{"compound": "gas-phase reaction Os(CO)4 → Os(CO)3 + CO", "method": "ωB97M-V//PBE0-D3(BJ)", "remark": "this method missed its lab check", "reaction Gibbs free energy at 700 K and 1 bar [kJ/mol]": 80}
{"compound": "Mg at the Σ9 symmetric tilt GB in fcc Rh with boundary plane (114) and tilt axis [11̄0]", "system": "substituting for Rh, 0.82 solute atoms per nm²", "method": "r2SCAN + Landauer transport", "remark": "this method missed its lab check on pure metals' clean boundaries; may not be converged", "increase in resistance-area product over the clean boundary [fΩ m²]": 0.049, "areal resistance [fΩ m²]": 0.458, "R̄ [%]": 52.1, "area-normalised Landauer conductance, G/A [×10¹⁵ S/m²]": 1.137}
{"compound": "zircon-type hafnium(IV) silicate", "system": "vacancy–B defect pair (V_O–B_Si), charge 0, spin 1/2, about Cs symmetry, nucleus: Si with 4 O at 1.62 to 1.64 Å, 2.95 Å from the atom with the most spin", "method": "HSE06", "remark": "the isotropic part lacks core polarization", "²⁹Si HFC Axx (principal value of smallest magnitude) [MHz]": -33.2, "median-magnitude eigenvalue of A(²⁹Si) [MHz]": -33.6, "²⁹Si HF tensor principal value Aii (largest in magnitude) [MHz]": -35.9}
{"compound": "bare In₀.₅Ga₀.₅As(110) slab", "system": "etch step HBr(g) → Br (on 1 In) + H (on 1 As) (HBr splitting its H-Br bond, starting over In and As), 1.46 nm² cell", "method": "r2SCAN+rVV10", "remark": "its k-points omit Γ, so the gap may be too wide; the alloy is an ordered stand-in", "slab HOMO energy vs. vacuum before the reaction step [eV]": -5.39, "LUMO level of the slab before the etch step (E_vac = 0) [eV]": -3.75}
{"compound": "8-formula-unit perovskite BaTiO₃ cell containing 1 Ga in place of Ti and 1 H on interstitial sites", "system": "lowest arrangement found, stress-free, space group P1, pseudocubic axes a ≤ b ≤ c, single domain at 0 K and fixed strain", "method": "LDA", "remark": "the same calculation in r2SCAN+rVV10 missed its lab check; the cell is polar, so this may be a frozen ferroelectric's response", "⟨εs⟩": 104, "total (electronic + ionic) dielectric constant along a": 199, "static κ along the b axis": 68.2, "total (ionic + electronic) dielectric constant in the c direction": 45.7}
{"compound": "tetragonal TiAlN₂", "space_group": "I4₁/amd", "system": "vanadium interstitial migration, an ordered alloy", "method": "optB86b-vdW on r2SCAN geometries", "remark": "not checked against measurements; a lower, disordered structure isn't counted", "migration barrier Em (∥ [001]) [eV]": 0.75, "3D migration barrier [eV]": 0.89, "solution energy at the highest saddle point, relative to bulk V [eV]": 8.72}
{"compound": "rutile titanium(IV) oxide", "system": "Ga–Al defect pair (Ga_Ti–Al_Ti), charge -1, spin 1/2, about C1 symmetry, nucleus: O with 1 Al at 1.96 Å, 1 Ga at 2.06 Å and 1 Ti at 2.19 Å, with the most spin", "method": "r2SCAN on HSE06 geometries", "remark": "this charge is never the stable one; in a test radical the isotropic part was over 25% off the all-electron value", "¹⁷O Fermi contact term [MHz]": -99.1, "electron–nuclear dipolar coupling constant T for ¹⁷O (A∥ = A_iso + 2T) [MHz]": -119}
{"compound": "formation of [Zn(C₆H₈N₃O₂)(H₂O)₃]⁺ from [Zn(H₂O)₆]²⁺ and C₆H₈N₃O₂⁻ with release of 3 H₂O in aqueous solution", "system": "ligand, in any protonation state: L-histidinate", "method": "ωB97M-V/C-PCM//B3LYP-D4 with no outer waters", "remark": "the same calculation in ωB97M-V/SMD missed its lab check", "binding constant expressed as log10 K at 25 °C": 22.3}
{"compound": "4H-carborundum", "system": "vacancy–S defect pair (V_Si–S_C), 4H polytype, charge -1, C1 but nearly Cs symmetry", "method": "PBEsol at r2SCAN's lattice", "mean separation of the defect's sulfur atom from 3 neighbouring silicon atoms [Å]": 2.190}
{"compound": "2H-tungsten(IV) selenide", "space_group": "P6₃/mmc", "system": "Ta–O defect pair (Ta_W–O_Se), 2H polytype, at the measured lattice, charge -1, atom: Ta with 1 O at 2.08 Å and 5 Se at 2.56 to 2.57 Å, part of the defect", "method": "r2SCAN ΔSCF", "remark": "such values missed their lab check, which had only other elements; the frozen core may make Ta's shifts 10 to 20% too large", "Ta 4f XPS chemical shift vs. Ta on the W site (q = -1) [eV]": 0.28, "Ta 4f BE shift due to initial-state effects, relative to the Ta-on-W defect at q = -1 [eV]": 0.26, "final-state component of the Ta 4f CLS (vs. Ta_W with q = -1) [eV]": 0.02}
{"compound": "Au segregated to the coincidence interface between Mo(001) and TiN(001)", "system": "most stable site, one solute atom per 0.79 nm², matched at 8:9 surface cells, rotated by 45°, TiN strained by -0.7% and -0.7%", "method": "r2SCAN", "remark": "an idealized interface, with no sites tried inside the TiN", "smallest Au-Ti spacing around the Au solute [Å]": 2.61, "smallest Au-Mo spacing around the Au solute [Å]": 2.73, "smallest Au-N spacing around the Au solute [Å]": 3.34, "Q_Bader(Au solute) [e]": -1.28, "volume of the Voronoi polyhedron around the Au solute [Å^3]": 16.4}
{"compound": "gas-phase abstraction Pt(CH3)3Cp + NH2 → Pt(CH2)(CH3)2Cp + NH3", "method": "transition-state theory with Eckart tunneling on ωB97M-V//ωB97X-D3(BJ)", "remark": "not checked against measurements", "log10 of the per-collision reaction probability at 100 °C in the high-pressure limit": -7.2, "log10 of the per-collision reaction probability at 200 °C in the high-pressure limit": -6.7, "log10 of the per-collision reaction probability at 300 °C in the high-pressure limit": -6.3, "log10 of the per-collision reaction probability at 400 °C in the high-pressure limit": -6.0}
{"compound": "As₂Se₃ (amorphous)", "system": "one Ar atom", "method": "transition-state theory on r2SCAN on r2SCAN+rVV10 geometries", "remark": "not checked against measurements; a learned potential made the glass; uncertain by an order of magnitude or more; a real film may be far more permeable; in some cells one of the path's saddles is unconfirmed, so the barrier may be too low, or a lower path may be missing, or the top is approximate, as no saddle converged", "5-cell median of log₁₀ permeability at 25 °C in the dilute limit, with permeability in mol·m/(m²·s·Pa)": -34.9, "5-cell median of log₁₀ permeability at 200 °C in the dilute limit, with permeability in mol·m/(m²·s·Pa)": -27.1, "5-cell median of log₁₀ permeability at 400 °C in the dilute limit, with permeability in mol·m/(m²·s·Pa)": -23.2}
{"compound": "H₃PO₄ etching of the Sn-O bond of the Sn(OH)₃-OGa(OH)₂(H₂O) cluster (model of an In, Ga, Zn or Sn oxide, e.g. IGZO or ITO) in water", "system": "3 further explicit waters, etchant at 1 mol/L, a path on which the metal first binds the new group", "method": "ωB97M-V/C-PCM//B3LYP-D4", "remark": "this method missed its lab check; includes the metal's uptake of water; the metal may hold too few waters; forms with a further bridge, which can be much lower, were left out", "relative Gibbs energy of the pre-reactive complex (25 °C, separated reactants as zero) [kJ/mol]": -70.0, "G(TS1) − G(separated reactants) for Sn–O formation at 25 °C [kJ/mol]": -67.2, "Gibbs free energy of the intermediate (bond intact, new non-water ligand on the metal) relative to the separated reactants at 25 °C [kJ/mol]": -130.3, "Gibbs free energy ΔG at 25 °C of the second transition state, involving cleavage of the Sn–O bond and 2 hydrogen transfers, referenced to infinitely separated reactants [kJ/mol]": -36.7, "G(product complex) − G(separated reactants) at 25 °C [kJ/mol]": -84.4}
{"compound": "initially bare GaAs(110), after adsorbing 4.4 F per nm²", "system": "1.35 nm² cell", "method": "r2SCAN+rVV10", "remark": "a rebuilt layer, which a real surface needn't reach; this method missed its lab check on level shifts", "change in vacuum level on surface modification, aligned to the potential in the slab interior [eV]": 0.90}
{"compound": "clean monoclinic HfO₂(1̄11) surface", "system": "surface Hf atom (bonded to 6 O, and to O of the adsorbate; 1.4 Å below the adsorbate-free surface's top heavy atom; one of 2 alike) beside the adsorbed product of the step CCTBA → CO* + C11H10Co2O5* (CCTBA dissociates at its Co-C bond), coverage 0.76 per nm²", "method": "r2SCAN ΔSCF on r2SCAN+rVV10 geometries", "remark": "its lab check passed, but had no case like this; its calibration, in a metal, may not carry over; the product may have lower forms; less sure for a transition metal in a compound", "EB(Hf 4f7/2) (adsorbate-free surface E_vac = 0, calibrated to one experimental line) [eV]": 21.70}
{"compound": "a single Mg adatom at a B step (with a triangular microfacet) of Ir(111)", "method": "r2SCAN+rVV10", "remark": "this method missed its lab check on metal adatoms; the program warned about an electronic state", "step-foot adsorption energy, E_ads = E(slab+atom) − E(slab) − E(atom) [eV]": -3.738}
{"compound": "amorphous Ga-Zn oxide (Ga:Zn = 5:1)", "system": "O atom (bonded to 2 Ga and 1 Zn; 2.82 Å from the defect) at an O vacancy holding two H (charge 0; as two H on metals; the missing O was bonded to 3 Ga; nearest metals Ga at 1.9 Å, Ga at 2.1 Å, Ga at 2.6 Å, Ga at 3.0 Å and Ga at 3.4 Å)", "method": "r2SCAN", "remark": "such values missed their lab check; a learned potential made the glass; the sign means little, as η is near 1", "¹⁷O quadrupolar coupling constant C_Q [MHz]": 5.42, "EFG asymmetry parameter η": 0.92}
{"compound": "V_As near the Al₂O₃/In₀.₅Ga₀.₅As(110) interface", "system": "7.1 Å into the In0.5Ga0.5As from interface 1, the upper (110) face of In0.5Ga0.5As against Al2O3, at a site bonded to 2 Ga + 2 In, Fermi level at the VBM of In0.5Ga0.5As, against grey As", "method": "HSE06", "remark": "one site in one model; includes a wider rearrangement of the stack; not checked against measurements", "E_form(q = -2) [eV]": 4.48, "E_form(q = -3) [eV]": 5.50}
{"compound": "hexagonal lanthanum sesquioxide", "system": "Fe-for-La substitution (Fe_La), charge +3, spin 2, about C1 symmetry, nucleus: O with 1 Fe at 1.71 Å and 3 La at 2.63 to 2.87 Å, 1.71 Å from the atom with the most spin", "method": "PBEsol on HSE06 geometries", "remark": "this charge is never the stable one; a lower, rearranged state exists; not a gapped ground state in this method", "¹⁷O Fermi contact term [MHz]": -6.09, "electron–nuclear dipolar coupling constant T for ¹⁷O (A∥ = A_iso + 2T) [MHz]": 6.52, "oxygen-17 quadrupole coupling constant (QCC) [MHz]": -4.59, "Voronoi atomic spin population ρ [electrons]": 0.246}
{"compound": "HfZrO4", "space_group": "Pc", "system": "La on Hf's site next to a vacancy of O, polar orthorhombic phase, Hf and Zr in alternate (001) planes, charge +2, spin 1/2, on the O site with 2 Hf and 1 Zr at a mean 2.11 Å, about C1 symmetry, nucleus: O with 1 Hf at 2.01 Å, 1 Zr at 2.15 Å and 1 La at 2.46 Å, 2.33 Å from the atom with the most spin", "method": "r2SCAN on HSE06 geometries", "remark": "the defect's images may have set the spin's place", "oxygen-17 quadrupole coupling constant (QCC) [MHz]": -4.85, "Voronoi atomic spin population ρ [electrons]": 0.312}
{"compound": "β-Si₃N₄(0001) with 6.0 OH/nm² and 6.0 NH/nm²", "system": "band of the Si-O stretch of OH bonded to Si (one mode per cell) at the reacting site after the step O-H* + SiMe3(NMe2) → O-SiMe3* + HNMe2, 1.5 nm² cell", "method": "rev-vdW-DF2", "remark": "the product may have lower forms", "mean bond distance of the stretching bonds [Å]": 1.646}
{"compound": "monoclinic zirconium(IV) oxide", "space_group": "P2₁/c", "system": "Ti-for-Zr substitution (Ti_Zr), charge -1, spin 1/2, about C1 symmetry, nucleus: Zr with 7 O at 2.06 to 2.29 Å, 3.43 Å from the atom with the most spin", "method": "PBEsol on HSE06 geometries", "remark": "not checked against measurements", "e²qQ/h (⁹¹Zr) [MHz]": -19.4}
{"compound": "clean α-Al₂O₃(0001) surface", "system": "W atom (in F4W; bonded to 4 F, and to 3 O of the surface) of the adsorbed product of the step WF5* → WF4* + F* (earlier: WF6 dissociates at its bond to F), coverage 0.73 per nm²", "method": "r2SCAN ΔSCF on r2SCAN+rVV10 geometries", "remark": "not checked against measurements; the product may have lower forms; less sure for a transition metal in a compound", "W 4f7/2 initial-state shift vs. W bound to 6 F in WF₆(g) [eV]": -1.56}